Relaxed structures from a DFT study of interstitial H in MgO (Fm-3m)

They can include metastable forms and reference structures, such as a clean host or a free molecule. Learned potentials proposed many of the starting structures, and made any amorphous part.

A periodic cell (HMg80O80, charge -1), relaxed in HSE06:
161
Lattice="4.2038 8.4076 -8.4076 8.4076 8.4076 4.2038 8.4076 -8.4076 4.2038" pbc="T T T"
Mg 4.205 8.405 -8.405
Mg 4.214 6.314 -6.301
O 6.311 6.265 -6.349
Mg 6.326 8.388 -6.327
Mg 8.403 10.501 -6.296
O 8.409 12.601 -6.293
O 6.462 8.252 -4.361
O 8.397 2.099 -4.216
Mg 10.503 2.101 -4.211
O 2.112 4.205 -4.199
Mg 4.206 4.21 -4.203
O 6.305 4.197 -4.209
Mg 8.413 4.199 -4.209
O 10.511 4.198 -4.211
O 4.207 6.304 -4.203
Mg 6.324 6.286 -4.224
O 8.445 6.267 -4.21
Mg 10.512 6.3 -4.205
O 12.604 6.311 -4.206
Mg 8.428 8.389 -4.222
O 10.514 8.409 -4.204
Mg 12.604 8.409 -4.197
O 8.414 10.507 -4.2
Mg 10.507 10.512 -4.203
O 12.606 10.512 -4.203
O 10.514 12.613 -4.204
O 8.408 0 -2.107
Mg 10.52 0.008 -2.098
O 12.615 0.002 -2.108
O 2.113 2.099 -2.09
Mg 4.206 2.103 -2.098
O 6.305 2.102 -2.105
Mg 8.402 2.104 -2.112
O 10.468 2.105 -2.144
Mg 12.593 2.12 -2.122
O 14.714 2.099 -2.104
O 4.204 4.197 -2.097
Mg 6.304 4.21 -2.103
O 8.397 4.206 -2.106
Mg 10.503 4.208 -2.106
O 12.605 4.242 -2.139
Mg 14.706 4.195 -2.091
O 6.302 6.304 -2.103
Mg 8.397 6.315 -2.11
O 10.504 6.314 -2.103
Mg 12.606 6.31 -2.107
O 14.709 6.304 -2.092
Mg 16.812 6.294 -2.093
O 8.409 8.41 -2.101
Mg 10.502 8.41 -2.099
O 12.6 8.41 -2.091
Mg 14.703 8.405 -2.096
O 16.81 8.404 -2.095
Mg 8.429 10.528 -2.082
O 10.516 10.513 -2.097
Mg 12.61 10.511 -2.103
O 14.708 10.509 -2.102
Mg 10.519 12.623 -2.099
O 12.612 12.609 -2.103
Mg 14.715 12.604 -2.116
O 12.455 2.257 -0.155
Mg 6.311 -2.097 0.005
O 8.414 -2.094 0.001
Mg 10.52 -2.093 0.008
O 2.107 -0.004 -0.007
Mg 4.214 -0.003 -0.006
O 6.318 0.002 -0.011
Mg 8.416 0.002 -0.003
O 10.508 0.003 -0.001
Mg 12.642 0.031 0.029
Mg 2.105 2.1 0.008
O 4.209 2.101 0
Mg 6.308 2.103 0.001
O 8.401 2.106 -0.005
Mg 10.488 2.121 -0.02
Mg 14.685 2.071 0.031
Mg 4.202 4.197 0.014
O 6.306 4.202 0.001
Mg 8.399 4.216 -0.003
O 10.467 4.244 -0.005
Mg 12.591 4.223 -0.018
O 14.713 4.206 0.003
Mg 16.81 4.195 0.01
Mg 6.296 6.314 -0.005
O 8.395 6.317 0.001
Mg 10.496 6.312 -0.002
O 12.607 6.312 0
Mg 14.713 6.3 0.002
O 16.817 6.308 0
Mg 18.92 6.306 0.002
Mg 8.397 8.416 -0.005
O 10.51 8.408 0.005
Mg 12.608 8.406 0.002
O 14.71 8.407 0.001
Mg 16.816 8.406 -0.002
O 18.917 8.405 -0.005
Mg 10.516 10.512 0.01
O 12.613 10.51 0.003
Mg 14.711 10.511 -0.004
H 13.663 1.051 1.05
Mg 6.307 -4.199 2.104
O 8.406 -4.209 2.109
Mg 10.505 -4.208 2.107
Mg 4.208 -2.106 2.095
O 6.313 -2.097 2.103
Mg 8.405 -2.107 2.103
O 10.473 -2.14 2.108
Mg 12.593 -2.121 2.122
O 4.246 -0.004 2.06
Mg 6.313 0.001 2.095
O 8.403 0.002 2.102
Mg 10.49 -0.018 2.12
Mg 14.683 0.031 2.073
O 6.311 2.104 2.101
Mg 8.41 2.104 2.101
O 10.504 2.1 2.098
Mg 12.64 2.071 2.07
Mg 6.304 4.203 2.104
O 8.403 4.205 2.102
Mg 10.514 4.195 2.092
O 12.612 4.206 2.098
Mg 14.733 4.223 2.12
O 16.858 4.244 2.107
O 6.306 6.304 2.106
Mg 8.405 6.306 2.1
O 10.508 6.308 2.102
Mg 12.612 6.3 2.1
O 14.718 6.312 2.101
Mg 16.829 6.312 2.104
O 18.93 6.316 2.101
O 8.408 8.405 2.107
Mg 10.509 8.406 2.103
O 12.615 8.407 2.1
Mg 14.717 8.406 2.099
O 12.456 -0.154 2.258
O 14.87 2.256 2.257
O 8.408 -6.308 4.199
Mg 8.407 -4.198 4.201
O 10.509 -4.212 4.21
Mg 10.506 -2.106 4.21
O 12.606 -2.142 4.246
O 10.468 -0.004 4.245
Mg 12.592 -0.019 4.225
O 14.71 0.002 4.209
Mg 10.514 2.093 4.193
O 12.611 2.099 4.205
Mg 14.732 2.12 4.224
O 16.857 2.106 4.245
Mg 8.409 4.203 4.201
O 10.509 4.193 4.191
Mg 12.619 4.195 4.193
O 14.72 4.242 4.241
Mg 16.822 4.208 4.208
O 8.408 6.304 4.199
Mg 10.513 6.294 4.195
O 12.616 6.304 4.193
Mg 14.713 -0.002 6.303
Mg 12.609 2.1 6.298
O 14.714 2.1 6.31
Mg 16.822 2.101 6.313
O 12.612 4.196 6.3

A periodic cell (HMg80O80, net moment 1 μB), relaxed in HSE06:
161
Lattice="4.2038 8.4076 -8.4076 8.4076 8.4076 4.2038 8.4076 -8.4076 4.2038" pbc="T T T"
O 8.405 4.204 -6.305
Mg 4.206 6.309 -6.305
O 6.305 6.304 -6.307
Mg 6.308 8.403 -6.312
O 8.469 10.449 -4.265
O 8.406 2.102 -4.204
Mg 10.508 2.102 -4.206
O 2.115 4.205 -4.191
Mg 4.207 4.205 -4.199
O 6.306 4.204 -4.203
Mg 8.406 4.204 -4.205
O 10.506 4.203 -4.208
O 4.206 6.306 -4.203
Mg 6.305 6.305 -4.204
O 8.407 6.304 -4.205
Mg 10.512 6.304 -4.206
O 6.305 8.405 -4.206
Mg 8.416 8.394 -4.212
O 10.521 8.396 -4.206
Mg 10.523 10.502 -4.212
O 10.513 12.613 -4.205
Mg 6.306 0.001 -2.102
O 8.409 0.002 -2.103
Mg 10.513 0.003 -2.102
O 12.615 0.003 -2.103
O 2.103 2.101 -2.1
Mg 4.205 2.102 -2.1
O 6.307 2.102 -2.102
Mg 8.409 2.102 -2.103
O 10.509 2.102 -2.105
Mg 12.607 2.104 -2.109
O 14.712 2.1 -2.106
O 4.207 4.203 -2.098
Mg 6.307 4.204 -2.101
O 8.408 4.204 -2.103
Mg 10.507 4.205 -2.107
O 12.599 4.205 -2.116
Mg 14.706 4.212 -2.116
O 6.306 6.304 -2.101
Mg 8.408 6.305 -2.102
O 10.507 6.306 -2.104
Mg 12.61 6.307 -2.105
O 14.712 6.318 -2.114
Mg 6.298 8.394 -2.094
O 8.409 8.405 -2.1
Mg 10.514 8.403 -2.104
O 12.611 8.41 -2.102
Mg 14.711 8.41 -2.104
O 16.814 8.408 -2.1
Mg 8.434 10.483 -2.075
O 10.512 10.508 -2.1
Mg 12.612 10.509 -2.1
O 14.709 10.51 -2.099
Mg 16.811 10.509 -2.1
Mg 10.523 12.619 -2.093
O 12.613 12.612 -2.101
Mg 14.711 12.611 -2.101
O 14.652 4.265 -0.062
Mg 6.307 -2.097 0.004
O 8.409 -2.09 0.012
Mg 10.511 -2.101 0.002
Mg 0.001 0.001 -0.001
O 2.102 -0.001 -0.002
Mg 4.205 -0.003 -0.003
O 6.307 0 -0.003
Mg 8.41 0.002 0.002
O 10.51 0.002 0
Mg 12.607 -0.005 0.001
Mg 2.102 2.101 -0.002
O 4.205 2.101 -0.002
Mg 6.31 2.101 -0.003
O 8.412 2.103 -0.004
Mg 10.509 2.102 -0.002
O 12.609 2.101 -0.003
Mg 14.686 2.075 -0.028
Mg 4.206 4.204 0
O 6.308 4.204 -0.001
Mg 8.409 4.204 -0.002
O 10.508 4.204 -0.002
Mg 12.598 4.212 -0.009
Mg 16.843 4.231 -0.027
Mg 6.306 6.303 0.003
O 8.408 6.304 0
Mg 10.507 6.309 -0.001
O 12.598 6.318 -0.002
Mg 14.705 6.319 -0.008
O 16.817 6.308 -0.001
Mg 18.923 6.311 0.002
Mg 8.406 8.403 0.006
O 10.506 8.411 0.001
Mg 12.608 8.41 0
O 14.712 8.409 0
Mg 16.815 8.409 -0.001
O 18.918 8.409 -0.001
Mg 10.514 10.511 0.006
O 12.612 10.51 0.002
Mg 14.712 10.51 0.001
H 15.765 3.153 1.05
Mg 6.304 -4.203 2.102
O 8.407 -4.205 2.103
Mg 10.513 -4.203 2.105
Mg 4.204 -2.104 2.098
O 6.306 -2.104 2.101
Mg 8.408 -2.099 2.103
O 10.509 -2.104 2.104
Mg 12.609 -2.104 2.104
O 4.205 -0.012 2.088
Mg 6.308 -0.001 2.1
O 8.41 0.002 2.102
Mg 10.508 -0.002 2.102
O 12.6 -0.012 2.103
Mg 4.213 2.094 2.088
O 6.319 2.101 2.089
Mg 8.411 2.102 2.099
O 10.508 2.103 2.101
Mg 12.598 2.094 2.109
O 4.206 4.205 2.099
Mg 6.312 4.202 2.097
O 8.41 4.205 2.101
Mg 10.508 4.205 2.102
O 12.608 4.205 2.103
Mg 14.686 4.23 2.128
O 6.307 6.303 2.105
Mg 8.408 6.305 2.103
O 10.508 6.306 2.102
Mg 12.606 6.311 2.1
O 14.711 6.308 2.103
Mg 16.823 6.319 2.11
O 18.93 6.318 2.103
O 8.408 8.407 2.103
Mg 10.509 8.408 2.102
O 12.611 8.409 2.102
O 14.652 2.041 2.163
O 16.876 4.265 2.163
O 8.407 -6.306 4.201
Mg 8.405 -4.203 4.2
O 10.51 -4.204 4.202
O 8.408 -2.103 4.201
Mg 10.509 -2.099 4.202
O 12.611 -2.104 4.204
Mg 8.41 -0.002 4.203
O 10.507 0.002 4.203
Mg 12.609 -0.001 4.205
O 14.712 -0.012 4.217
O 8.409 2.103 4.204
Mg 10.506 2.102 4.207
O 12.598 2.101 4.216
Mg 14.704 2.094 4.217
O 16.816 2.101 4.207
Mg 8.409 4.205 4.204
O 10.507 4.204 4.204
Mg 12.605 4.202 4.208
O 14.711 4.205 4.206
Mg 16.823 4.212 4.217
O 8.409 6.306 4.203
Mg 10.509 6.305 4.203
O 12.611 6.303 4.2
Mg 12.61 -2.097 6.301
Mg 14.712 -0.003 6.308
O 14.712 2.101 6.307
Mg 16.815 2.101 6.307

A periodic cell (HMg80O80, charge +1), relaxed in HSE06:
161
Lattice="4.2038 8.4076 -8.4076 8.4076 8.4076 4.2038 8.4076 -8.4076 4.2038" pbc="T T T"
Mg 4.204 6.31 -6.301
O 6.307 6.314 -6.297
Mg 8.409 6.307 -6.304
Mg 6.309 8.4 -6.323
O 8.402 8.411 -6.303
O 8.41 2.1 -4.203
Mg 10.509 2.101 -4.203
Mg 4.205 4.201 -4.204
O 6.307 4.2 -4.206
Mg 8.409 4.198 -4.204
O 10.51 4.203 -4.204
O 4.213 6.316 -4.194
Mg 6.309 6.288 -4.211
O 8.404 6.307 -4.2
Mg 10.512 6.303 -4.206
Mg 8.413 8.406 -4.205
O 10.505 8.407 -4.202
Mg 12.607 8.404 -4.204
O 6.314 8.455 -4.157
O 8.404 10.515 -4.208
Mg 10.518 10.509 -4.21
O 12.604 10.51 -4.199
O 10.507 12.612 -4.199
Mg 12.606 12.616 -4.198
O 12.611 14.717 -4.199
Mg 6.306 0.004 -2.104
O 8.411 0.001 -2.099
Mg 10.513 0.001 -2.098
O 12.622 0.01 -2.091
O 2.096 2.101 -2.11
Mg 4.204 2.1 -2.107
O 6.307 2.099 -2.105
Mg 8.408 2.098 -2.104
O 10.521 2.1 -2.094
Mg 12.606 2.104 -2.12
O 14.72 2.108 -2.148
O 4.201 4.201 -2.106
Mg 6.308 4.186 -2.103
O 8.415 4.194 -2.101
Mg 10.516 4.199 -2.103
O 12.618 4.198 -2.101
Mg 14.716 4.231 -2.136
O 6.313 6.261 -2.097
Mg 8.436 6.273 -2.101
O 10.514 6.3 -2.101
Mg 12.612 6.305 -2.104
O 14.716 6.309 -2.108
O 8.405 8.402 -2.097
Mg 10.521 8.396 -2.101
O 12.613 8.405 -2.103
Mg 14.713 8.407 -2.102
Mg 8.478 10.5 -2.111
O 10.515 10.506 -2.103
Mg 12.609 10.509 -2.096
O 14.711 10.509 -2.101
Mg 16.805 10.51 -2.09
Mg 10.515 12.617 -2.1
O 12.611 12.615 -2.098
Mg 14.71 12.612 -2.099
Mg 6.364 8.223 -2.045
Mg 14.772 2.16 -0.185
Mg 6.305 -2.095 0.003
O 8.405 -2.104 -0.004
Mg 10.511 -2.099 -0.001
Mg 0.001 0.001 -0.001
O 2.102 -0.001 -0.004
Mg 4.204 0 -0.006
O 6.304 -0.001 0
Mg 8.404 0 0
O 10.52 0.009 0.01
Mg 12.622 0.01 0.01
Mg 2.103 2.103 -0.019
O 4.206 2.101 -0.01
Mg 6.309 2.098 -0.007
O 8.406 2.1 -0.001
Mg 10.494 2.103 -0.008
O 12.66 2.109 0.048
Mg 4.204 4.201 -0.009
O 6.305 4.196 0.003
Mg 8.406 4.197 0
O 10.514 4.197 0.005
Mg 12.612 4.209 -0.001
O 14.719 4.201 -0.005
Mg 16.827 4.217 -0.004
Mg 6.308 6.275 0.025
O 8.408 6.301 -0.001
Mg 10.512 6.304 0
O 12.614 6.302 0.001
Mg 14.715 6.319 -0.01
O 16.815 6.307 0.002
Mg 18.919 6.309 0.004
Mg 8.42 8.402 0.011
O 10.509 8.407 -0.003
Mg 12.613 8.408 -0.001
O 14.715 8.408 -0.002
Mg 16.817 8.409 0.002
O 18.92 8.408 0.005
Mg 10.515 10.509 0.003
O 12.61 10.508 -0.002
Mg 14.712 10.507 0
H 14.156 1.547 1.545
O 4.204 -4.204 2.102
Mg 6.304 -4.2 2.107
O 8.403 -4.206 2.093
Mg 10.507 -4.204 2.095
O 6.303 -2.106 2.099
Mg 8.404 -2.104 2.098
O 10.516 -2.094 2.097
Mg 12.604 -2.119 2.101
Mg 6.305 -0.004 2.101
O 8.403 -0.003 2.102
Mg 10.492 -0.008 2.102
O 12.659 0.048 2.108
Mg 4.23 2.103 2.069
O 6.305 2.101 2.101
Mg 8.392 2.102 2.102
O 10.465 2.108 2.108
O 14.715 2.104 2.103
O 4.203 4.204 2.097
Mg 6.306 4.203 2.104
O 8.4 4.209 2.104
Mg 10.478 4.231 2.105
O 12.607 4.201 2.108
O 16.794 4.184 2.097
Mg 14.704 4.276 2.092
O 6.304 6.305 2.105
Mg 8.405 6.309 2.106
O 10.506 6.308 2.101
Mg 12.602 6.318 2.102
O 14.71 6.313 2.099
Mg 16.82 6.314 2.103
O 18.917 6.307 2.107
O 8.405 8.409 2.1
Mg 10.509 8.408 2.101
O 12.609 8.407 2.099
Mg 12.427 2.16 2.16
O 8.406 -6.305 4.199
Mg 8.406 -4.203 4.197
O 10.509 -4.198 4.192
O 8.408 -2.103 4.2
Mg 10.508 -2.097 4.197
O 12.616 -2.098 4.196
O 10.512 0.005 4.196
Mg 12.611 0 4.208
O 14.719 -0.004 4.199
Mg 10.477 2.104 4.231
O 12.606 2.108 4.2
O 16.793 2.097 4.181
O 10.505 4.206 4.205
Mg 12.606 4.217 4.216
O 14.708 4.184 4.182
Mg 16.812 4.202 4.199
O 18.913 4.203 4.199
Mg 10.506 6.309 4.206
O 12.611 6.306 4.204
Mg 14.703 2.093 4.273
Mg 12.612 -2.098 6.304
O 12.614 0.002 6.302
Mg 14.713 -0.008 6.318
O 14.709 2.099 6.311
Mg 16.817 2.102 6.308

A periodic cell (HMg80O80, charge +1), relaxed in HSE06:
161
Lattice="4.2038 8.4076 -8.4076 8.4076 8.4076 4.2038 8.4076 -8.4076 4.2038" pbc="T T T"
Mg 4.2 6.306 -6.305
O 6.305 6.308 -6.304
Mg 6.299 8.397 -6.315
O 8.4 8.431 -6.283
Mg 12.612 0.005 -4.202
O 8.402 2.109 -4.203
Mg 10.5 2.109 -4.205
O 12.608 2.107 -4.201
Mg 4.201 4.208 -4.201
O 6.301 4.207 -4.203
Mg 8.403 4.204 -4.202
O 10.507 4.208 -4.2
Mg 12.608 4.211 -4.201
O 4.195 6.306 -4.204
Mg 6.294 6.296 -4.203
O 8.402 6.302 -4.199
Mg 10.51 6.302 -4.201
O 12.606 6.313 -4.199
Mg 8.395 8.339 -4.192
O 6.298 8.414 -4.208
O 10.485 8.431 -4.196
Mg 12.614 8.408 -4.2
O 8.407 10.51 -4.204
Mg 10.576 10.522 -4.191
O 12.614 10.516 -4.198
O 10.502 12.62 -4.207
O 12.612 14.718 -4.2
Mg 6.303 0.007 -2.101
O 8.401 0.007 -2.097
Mg 10.498 0.006 -2.1
O 12.604 0.003 -2.099
O 2.104 2.105 -2.092
Mg 4.207 2.106 -2.097
O 6.302 2.107 -2.098
Mg 8.4 2.108 -2.1
O 10.497 2.106 -2.102
Mg 12.576 2.104 -2.126
O 14.707 2.1 -2.096
O 4.2 4.21 -2.101
Mg 6.303 4.207 -2.101
O 8.402 4.208 -2.098
Mg 10.501 4.207 -2.1
O 12.611 4.204 -2.094
Mg 14.71 4.209 -2.105
O 16.818 4.213 -2.097
O 6.304 6.313 -2.103
Mg 8.405 6.297 -2.09
O 10.507 6.309 -2.099
Mg 12.611 6.308 -2.101
O 14.715 6.308 -2.096
O 8.411 8.414 -2.095
Mg 10.52 8.398 -2.094
O 12.609 8.411 -2.1
Mg 14.711 8.417 -2.101
O 10.503 10.507 -2.095
Mg 12.621 10.513 -2.09
O 14.712 10.515 -2.102
Mg 16.811 10.517 -2.1
Mg 10.511 12.615 -2.099
O 12.605 12.613 -2.102
Mg 14.713 12.614 -2.101
Mg 8.463 10.454 -1.916
Mg 14.526 2.047 -0.056
Mg 16.87 4.392 -0.056
Mg 6.303 -2.101 0.001
O 8.401 -2.107 -0.004
Mg 10.5 -2.103 0.003
O 2.104 0.003 0.005
Mg 4.203 -0.002 -0.004
O 6.299 0.004 0.006
Mg 8.398 0.004 0.005
O 10.495 -0.002 0.002
Mg 12.575 -0.024 -0.001
Mg 2.093 2.106 -0.006
O 4.2 2.109 -0.003
Mg 6.306 2.106 -0.003
O 8.397 2.106 0.008
Mg 10.488 2.104 0.001
O 12.563 2.099 -0.005
Mg 4.202 4.219 -0.01
O 6.301 4.208 0.003
Mg 8.404 4.207 0.002
O 10.503 4.208 0.002
Mg 12.592 4.215 -0.001
O 14.758 4.16 -0.006
Mg 6.304 6.311 -0.001
O 8.405 6.307 0.006
Mg 10.509 6.306 0.005
O 12.617 6.301 0.001
Mg 14.703 6.327 -0.001
Mg 18.94 6.341 0
O 16.818 6.355 -0.005
Mg 8.408 8.384 0.033
O 10.509 8.409 0.006
Mg 12.612 8.41 0.005
O 14.709 8.415 0.001
Mg 16.811 8.429 0
O 18.917 8.419 0.002
Mg 10.534 10.511 0.034
O 12.61 10.514 0.005
Mg 14.711 10.516 0.003
H 16.256 2.662 0.558
Mg 4.192 2.115 2.034
O 4.204 -4.201 2.1
Mg 6.303 -4.2 2.107
O 8.405 -4.197 2.109
Mg 10.507 -4.197 2.108
Mg 4.202 -2.107 2.099
O 6.3 -2.096 2.106
Mg 8.402 -2.096 2.107
O 10.504 -2.097 2.104
Mg 12.606 -2.098 2.103
Mg 6.299 0.005 2.107
O 8.397 0.006 2.108
Mg 10.5 0.003 2.105
O 12.61 0.01 2.097
Mg 14.71 -0.002 2.103
O 6.281 2.11 2.126
Mg 8.408 2.106 2.102
O 10.502 2.105 2.105
Mg 12.591 2.104 2.11
O 14.759 2.098 2.055
Mg 6.314 4.213 2.092
O 8.403 4.206 2.107
Mg 10.506 4.206 2.103
O 12.62 4.197 2.093
Mg 14.721 4.197 2.093
O 16.819 4.159 2.056
O 6.302 6.314 2.104
Mg 8.409 6.306 2.107
O 10.512 6.305 2.104
Mg 12.613 6.305 2.104
O 14.72 6.299 2.094
Mg 16.812 6.326 2.112
O 18.906 6.306 2.1
O 8.408 8.407 2.112
Mg 10.513 8.406 2.109
O 12.612 8.407 2.104
O 10.509 -4.2 4.21
Mg 10.504 -2.096 4.204
O 12.61 -2.092 4.201
O 10.507 0.005 4.205
Mg 12.608 0.009 4.2
O 14.716 0.01 4.202
Mg 10.508 2.107 4.206
O 12.617 2.107 4.195
Mg 14.703 2.104 4.222
Mg 8.417 4.215 4.206
O 10.512 4.207 4.203
Mg 12.613 4.207 4.202
O 14.721 4.198 4.196
Mg 16.813 4.215 4.224
O 18.907 4.203 4.203
Mg 10.511 6.306 4.204
O 12.614 6.308 4.205
O 16.819 2.099 4.25
Mg 12.61 -2.065 6.28
O 12.61 0.013 6.3
Mg 14.711 0.01 6.309
O 14.71 2.107 6.31
Mg 16.813 2.105 6.323

A periodic cell (HMg80O80, net moment 1 μB), relaxed in HSE06:
161
Lattice="4.2038 8.4076 -8.4076 8.4076 8.4076 4.2038 8.4076 -8.4076 4.2038" pbc="T T T"
Mg 4.206 6.301 -6.312
O 6.307 6.293 -6.32
Mg 6.315 8.399 -6.32
O 8.409 12.608 -6.303
O 6.368 8.346 -4.266
O 8.404 2.101 -4.209
Mg 10.507 2.102 -4.208
O 2.105 4.203 -4.203
Mg 4.204 4.203 -4.205
O 6.306 4.202 -4.206
Mg 8.41 4.201 -4.207
O 10.511 4.202 -4.207
O 4.203 6.303 -4.207
Mg 6.314 6.292 -4.213
O 8.42 6.294 -4.206
Mg 10.512 6.303 -4.205
Mg 8.422 8.4 -4.212
O 10.511 8.408 -4.204
Mg 12.609 8.407 -4.202
O 8.411 10.511 -4.206
Mg 10.511 10.51 -4.205
O 10.512 12.612 -4.205
O 8.407 0 -2.105
Mg 10.505 0.002 -2.109
O 12.611 -0.002 -2.106
O 2.106 2.101 -2.099
Mg 4.205 2.102 -2.102
O 6.306 2.102 -2.104
Mg 8.405 2.103 -2.107
O 10.497 2.102 -2.116
Mg 12.604 2.11 -2.117
O 14.716 2.103 -2.105
O 4.205 4.202 -2.102
Mg 6.306 4.203 -2.103
O 8.406 4.203 -2.104
Mg 10.508 4.205 -2.105
O 12.61 4.216 -2.115
Mg 14.712 4.209 -2.107
O 6.307 6.303 -2.101
Mg 8.413 6.301 -2.104
O 10.509 6.307 -2.103
Mg 12.61 6.308 -2.105
O 14.712 6.306 -2.1
Mg 16.815 6.302 -2.1
Mg 6.333 8.381 -2.075
O 8.41 8.406 -2.1
Mg 10.51 8.407 -2.101
O 12.608 8.408 -2.099
Mg 14.709 8.407 -2.1
O 16.814 8.407 -2.101
Mg 8.422 10.517 -2.094
O 10.511 10.51 -2.101
Mg 12.61 10.509 -2.101
O 14.711 10.509 -2.102
Mg 10.513 12.614 -2.102
O 12.611 12.61 -2.103
Mg 14.714 12.609 -2.106
O 12.55 2.163 -0.062
Mg 6.308 -2.1 0.001
O 8.409 -2.1 -0.001
Mg 10.505 -2.107 0.001
O 2.104 -0.001 -0.002
Mg 4.209 -0.001 -0.004
O 6.31 0.001 -0.004
Mg 8.408 0 -0.003
O 10.508 -0.001 -0.003
Mg 12.585 -0.027 -0.028
Mg 2.104 2.102 -0.001
O 4.207 2.102 -0.002
Mg 6.308 2.102 -0.002
O 8.406 2.102 -0.002
Mg 10.496 2.11 -0.01
Mg 14.741 2.128 -0.028
Mg 4.204 4.201 0.003
O 6.307 4.202 0
Mg 8.405 4.207 -0.002
O 10.497 4.216 -0.002
Mg 12.604 4.217 -0.009
O 14.716 4.206 -0.002
Mg 16.822 4.209 0.001
Mg 6.304 6.301 0.005
O 8.405 6.308 0
Mg 10.506 6.308 -0.001
O 12.611 6.307 0
Mg 14.714 6.307 -0.001
O 16.816 6.307 -0.001
Mg 18.918 6.306 -0.001
Mg 8.413 8.409 0.006
O 10.511 8.407 0.002
Mg 12.611 8.407 0
O 14.712 8.407 -0.001
Mg 16.814 8.408 -0.003
O 18.917 8.407 -0.003
Mg 10.513 10.51 0.004
O 12.612 10.509 0
Mg 14.712 10.509 -0.002
H 13.663 1.051 1.05
Mg 6.307 -4.201 2.103
O 8.407 -4.206 2.103
Mg 10.508 -4.206 2.103
Mg 4.207 -2.103 2.099
O 6.308 -2.1 2.102
Mg 8.406 -2.105 2.102
O 10.498 -2.114 2.102
Mg 12.604 -2.115 2.109
O 4.218 -0.001 2.088
Mg 6.309 -0.001 2.098
O 8.407 0.001 2.101
Mg 10.496 -0.008 2.109
Mg 4.211 2.1 2.096
O 6.309 2.102 2.1
Mg 8.407 2.103 2.101
O 10.506 2.103 2.102
Mg 12.584 2.128 2.128
Mg 6.307 4.203 2.102
O 8.406 4.204 2.101
Mg 10.504 4.209 2.099
O 12.61 4.206 2.102
Mg 14.722 4.217 2.109
O 16.829 4.216 2.102
O 6.306 6.305 2.103
Mg 8.407 6.306 2.102
O 10.509 6.307 2.102
Mg 12.612 6.307 2.101
O 14.715 6.307 2.1
Mg 16.819 6.308 2.101
O 18.921 6.308 2.1
O 8.409 8.407 2.104
Mg 10.511 8.408 2.103
O 12.613 8.407 2.101
Mg 14.715 8.407 2.1
O 12.55 -0.061 2.162
O 14.775 2.163 2.163
O 8.408 -6.307 4.202
Mg 8.407 -4.201 4.201
O 10.51 -4.206 4.204
O 8.406 -2.1 4.202
Mg 10.507 -2.103 4.205
O 12.611 -2.115 4.216
O 10.496 -0.001 4.216
Mg 12.603 -0.008 4.217
O 14.715 -0.002 4.206
O 8.405 2.102 4.204
Mg 10.503 2.1 4.208
O 12.609 2.103 4.205
Mg 14.721 2.11 4.217
O 16.828 2.102 4.216
Mg 8.408 4.203 4.202
O 10.509 4.201 4.2
Mg 12.613 4.209 4.207
O 14.715 4.216 4.215
Mg 16.817 4.205 4.206
O 8.408 6.305 4.201
Mg 10.511 6.302 4.2
O 12.613 6.306 4.2
Mg 8.408 8.406 4.202
Mg 14.714 -0.001 6.306
Mg 12.61 2.102 6.305
O 14.713 2.101 6.306
Mg 16.819 2.102 6.308
O 12.612 4.202 6.304
